DFT results

Compound	Space group	Case	Functional	Remark	Result
alpha-aluminum oxide	-	defect pair of a substitutional silicon impurity at the aluminum site and a substitutional zinc impurity at the aluminum site, charge +1, spin 1/2, about C1 symmetry, nucleus: O with 3 Al at 1.86 to 1.95 Å and 1 Zn at 2.07 Å, with the most spin	DD-PBE0 on HSE06 geometries	-	isotropic ¹⁷O hyperfine coupling a -31.2 MHz; axial ¹⁷O hyperfine coupling b (A∥ = a + 2b) -36.2 MHz; quadrupole coupling eQVzz/h of ¹⁷O -3.66 MHz; net spin on the atom (in its Voronoi cell) 0.214 electrons
ferroelectric orthorhombic hafnia	-	defect pair of a substitutional carbon impurity at the oxygen site and a substitutional zirconium impurity at the hafnium site, charge -1, spin 1/2, on the O site with 4 Hf at a mean 2.18 Å, about C1 symmetry, nucleus: O with 4 Hf at 2.12 to 2.27 Å, 2.53 Å from the atom with the most spin	DD-PBE0 on HSE06 geometries	this charge is never the stable one; the electron may be partly the host's own	isotropic ¹⁷O hyperfine coupling a -32.2 MHz; axial ¹⁷O hyperfine coupling b (A∥ = a + 2b) -10.3 MHz; quadrupole coupling eQVzz/h of ¹⁷O -1.14 MHz; net spin on the atom (in its Voronoi cell) 0.066 electrons
rock-salt magnesium oxide	-	defect pair of a substitutional fluorine impurity at the oxygen site and a substitutional titanium impurity at the magnesium site, charge +1, spin 1, about C4v symmetry, nucleus: O with 5 Mg at 2.09 to 2.14 Å and 1 Ti at 2.13 Å, 2.13 Å from the atom with the most spin, mean of 4 alike	r²SCAN on HSE06 geometries	in a test radical the isotropic part was over 25% off the all-electron value	isotropic ¹⁷O hyperfine coupling a -0.97 MHz; axial ¹⁷O hyperfine coupling b (A∥ = a + 2b) -2.24 MHz
ordered Hf$_{0.5}$Zr$_{0.5}$O$_2$	Pc	defect pair of a substitutional titanium impurity at the hafnium site and interstitial hydrogen, polar orthorhombic phase, Hf and Zr in alternate (001) planes, charge -2, spin 1/2, about C1 symmetry, nucleus: O with 1 Ti at 2.05 Å, 2 Zr at 2.06 to 2.09 Å and 1 H at 2.32 Å, 2.05 Å from the atom with the most spin	r²SCAN on HSE06 geometries	in a test radical the isotropic part was over 25% off the all-electron value	isotropic ¹⁷O hyperfine coupling a 3.83 MHz; axial ¹⁷O hyperfine coupling b (A∥ = a + 2b) -1.13 MHz